Crystal, System, Theory, Remark, Quadrupole coupling C_Q of ¹¹⁵In [MHz], Field-gradient asymmetry η
a-InGaZnO4 (cooling rate 270 K/ps), "In atom (bonded to 6 O; 3.49 Å from the defect) at an O vacancy holding two H (charge +2; as one H on metal and a hydroxyl; the missing O was bonded to 3 Zn; nearest metals Zn at 1.8 Å, Zn at 2.2 Å, Zn at 2.5 Å, Zn at 3.2 Å and In at 3.7 Å)", r2SCAN, "such values missed their lab check, which had only other elements; a learned potential made the glass", 157, 0.72